Mg₅Ga₂ intermetallic [Ibam]
functional: r²SCAN, with independent particles
film's extinction coefficient k at 365 nm: 3.86
film's refractive index n at 365 nm: 1.02

ScPb intermetallic [I4₁/amd]
functional: r²SCAN, with independent particles
film's extinction coefficient k at 365 nm: 3.05
film's refractive index n at 365 nm: 2.05

manganese hydride (Mn₈H₅) [P-3m1]
functional: r²SCAN, with independent particles
film's extinction coefficient k at 365 nm: 2.03
film's refractive index n at 365 nm: 2.45

GaZnPS [R3m]
functional: r²SCAN with the gap of HSE06, with independent particles
film's extinction coefficient k at 365 nm: 0.19
film's refractive index n at 365 nm: 3.34

Ba₃Ge₂N₂ [P2₁/m]
functional: r²SCAN+rVV10, with independent particles
film's extinction coefficient k at 365 nm: 1.38
film's refractive index n at 365 nm: 2.57

Ca₂Pt₂Zn intermetallic [Immm]
functional: r²SCAN+rVV10, with independent particles
film's extinction coefficient k at 365 nm: 2.03
film's refractive index n at 365 nm: 2.10

sodium calcium ruthenium oxide (NaCa₃RuO₆) [R-3c]
functional: r²SCAN with the gap of HSE06, with independent particles
film's extinction coefficient k at 365 nm: 0.41
film's refractive index n at 365 nm: 2.18

Ta2N [P-31m]
functional: r²SCAN, with independent particles
film's extinction coefficient k at 365 nm: 2.69
film's refractive index n at 365 nm: 3.00

nickel germanide (Ni₂Ge) [P6₃/mmc]
functional: r²SCAN, with independent particles
film's extinction coefficient k at 365 nm: 1.86
film's refractive index n at 365 nm: 2.52

cubic double perovskite OsCaBa₂O₆
functional: r²SCAN, with independent particles
film's extinction coefficient k at 365 nm: 1.03
film's refractive index n at 365 nm: 2.51

Co₃Al₄ intermetallic [R-3m]
functional: r²SCAN, with independent particles
film's extinction coefficient k at 365 nm: 1.59
film's refractive index n at 365 nm: 2.38

barium nickel phosphide (BaNi₁₀P₆) [Cmce]
functional: r²SCAN, with independent particles
film's extinction coefficient k at 365 nm: 1.91
film's refractive index n at 365 nm: 2.15